Calculated properties

* Sc$_{7}$Ag$_{8}$YBa$_{16}$O$_{32}$ in I4/mmm, No. 139: DFT-r2SCAN mass per unit volume 5.69 g/cm3, energy above the convex hull of competing phases 8 meV/atom, cohesive energy (E$_{coh}$) 5.48 eV per atom